DFT results

- molybdenum disilicide (space group I4/mmm), Si-rich by 0.2 at.%: r2SCAN + dilute-defect thermodynamics (remark: this method missed its lab check on diffusion in compounds; a lower path may exist; uses lower magnetic states in which it wasn't relaxed; may not be converged with the cell's size) effective activation energy at 300 °C of diffusion by the Mo vacancy, formation plus migration (in the basal plane) 5.85 eV, effective activation energy at 300 °C of diffusion by the divacancy, formation plus migration (in the basal plane) 6.91 eV